Simulation summary

La3In4Ge (I4/mcm) was studied in DFT-r2SCAN, where its a-axis resistivity at room temperature equals 160 uOhm cm and its c-axis resistivity at room temperature equals 160 uOhm cm.
KV5Se8 (Cm) (at 600 K) was studied in DFT-r2SCAN, where its lattice component of thermal conductivity (κl) equals 0.95 W/m·K, its lattice thermal conductivity without isotope scattering equals 0.96 W/m·K, its lattice thermal conductivity κL for 100 nm grains equals 0.84 W/m·K, its lattice thermal diffusivity αL equals 0.50 mm²/s, its isochoric heat capacity per unit volume equals 1.91 MJ/(m³ K) and its Cv-weighted anharmonic phonon linewidth as % of frequency equals 5.3.
Within r²SCAN + spin-orbit coupling, electrons in Ba5Sb3F (I4/mcm) (remark: The undoped crystal's own electrons and holes change the coefficient by 10 μV/K or more up to 10¹⁸ per cm³ at 900 K, and the second set's often at heavier doping and lower temperature too. Those values hang on the gap, and on giving electrons and holes the same relaxation time. r2SCAN usually makes a gap too narrow. HSE06 gives these bands a gap of 0.95 eV) is found to have a maximum S²σ/τ at room temperature for abs(S) ≥ 100 μV/K of 11 ×10¹⁰ W/(m K² s).
Ca2MgBiSb (Cmc21) was studied in r²SCAN and r²SCAN+rVV10, where its high-frequency dielectric constant equals 10.3, its lattice contribution to the permittivity ε_latt equals 9.17, its refractive index equals 3.21, its refractive index anisotropy (Δn) equals 0.059, its reflectance R (hν < Eg) equals 0.276 and its αe equals 27.1 Å³ per formula unit.